First-principles data

We ran r2SCAN on molybdenum (Mo) [Im-3m, No. 229] (uniaxial tension along [100] superimposed on a constant hydrostatic pressure of 8 GPa, other stress components relaxed, stress and strain relative to the hydrostatic state) and found that its shortest Mo-Mo distance (among the unstrained crystal's neighbours, at the highest stress) is 2.76 Å and its longest Mo-Mo distance (among the unstrained crystal's neighbours, at the highest stress) is 3.51 Å.